MnVS4 (P2/m) by r2SCAN+rVV10 => calculated 1L band gap 0.00 eV
PuNBr (P4/nmm) by HSE06 => calculated 1L band gap 0.54 eV